First-principles data

Crystal & System & Theory & Remark & Infrared intensity (per cell, field normal to the surface) [km/mol] \\
\hline
alpha-cristobalite SiO$_{2}$ (101) surface carrying 4.9 × 10¹⁴ single silanols/cm² & band of the bend of OH bonded to Mg and Si (one mode per cell) at the reacting site after the step O-SiMe3* + MgCp2 → O-Mg(C5H5)* + Si(C5H5)Me3 (earlier: SiMe3(NMe2) binds at O-H and loses NMe2 as HNMe2), 1.6 nm² cell & r²SCAN+rVV10 & not checked against measurements; the product may have lower forms & 68 \\